Simulation summary

indium aluminum antimonide InAl3Sb4 [Cm], (010) surface plane, t_film = 4.4 Å by HSE12 -> ionization potential 5.60 eV
Ca3Ag2Zn [Cmmm] by DFT (LDA) -> density of states within about 0.2 eV of the Fermi level 0.792 states/eV per atom
rutile TiO2 [P42/mnm], (110) surface, 13.0 Å film by DFT-r2SCAN -> mean distance to the nearest neighbour 1.872 Å, distance between the film's outermost nuclei 12.52 Å, shortest distance between two atoms 1.797 Å
magnesium zinc selenide MgZn3Se4 [P-43m], phosphorus on the selenium site, on 1 of 16 sublattice sites by DFT (LDA) (remark: doubtful: it includes the strain energy of another functional's geometry) -> substitution energy 2.11 eV
TiS2I2 [C2/m], sheet, 3 layers by HSE06+D3 -> theoretical smallest direct gap 1.828 eV
scandium tin selenide Sc6SnSe5 [C2/m], indium on the scandium site (site 1 of 2), on 1 of 24 sublattice sites by DFT-HSE06 -> density of states within about 0.4 eV of the Fermi level 0.398 states/eV per atom
CoCu3Al6 [P3m1], (11-20) surface, 8.1 Å film by r²SCAN+rVV10 -> work function 4.72 eV
Ho2CF2 [P-3m1] by DFT-PBEsol -> volume 14.4 Å³/atom
Ga8P5Sb3 [R3], neutral vacancy on the gallium sublattice (next to 4 P), 32-atom host supercell by DFT-r2SCAN -> theoretical widest gap near the Fermi level 0.208 eV, theoretical gap between filled and empty levels 0.000 eV
strontium magnesium antimonide Sr2MgSb2 [Cmc2_1], (100) surface plane, t_film = 4.7 Å by DFT-PBEsol -> ionization potential 3.74 eV
Po [R-3m], (10-10) surface plane, t_film = 12.4 Å by DFT-HSE06 (remark: doubtful) -> work function 4.26 eV
intermetallic RuIrCo [I4mm], neutral cobalt-on-ruthenium antisite, 27-atom host supercell by DFT-r2SCAN (remark: doubtful) -> net spin moment of the cell 21.81 μB